First-principles data

At the r2SCAN-L level, Cl$_{\mathrm{Se}}$ (q = 0) in monoclinic C$_3$Cl$_4$Se$_2$ [P2$_1$/m] (36-atom cell, chemical potentials of the pure elements) (remark: doubtful: it includes the strain energy of another functional's geometry) shows a formation enthalpy of 0.80 eV.

At the r2SCAN level, rhombohedral BiC$_3$Ti$_4$ [R-3m] shows a DOS within ~0.2 eV of E$_F$ of 0.675 states/eV per atom.

At the WC level, tetragonal MgPt$_2$SrZn [I-4m2] shows a DOS within ~0.4 eV of E$_F$ of 0.343 states/eV per atom.

At the PBEsol level, a neutral Au-on-Zn antisite in MgScAu4Zn2 [R-3m] (32-atom cell) shows a DOS within ~0.4 eV of E$_F$ of 0.336 states/eV per atom.

According to HSE06, In$_{\mathrm{i}}$ (q = 0) in triclinic Ga$_3$In$_4$SeTe$_6$ [P-1] (supercell size: 28 atoms) has a DOS within ~0.4 eV of E$_F$ of 0.357 states/eV per atom.

At the r2SCAN level, KAgC2 [P42/mmc] shows a volume of 24.7 Å3/atom.

According to HSE06, Pt3AgAuCu2 [P1] has a DOS within ~0.4 eV of E$_F$ of 0.359 states/eV per atom.

According to PBEsol, the (110) surface of MnNi2Ga3 [P4/mmm] (3.9 Å film) has an E$_{surf}$ of 1.50 J/m2.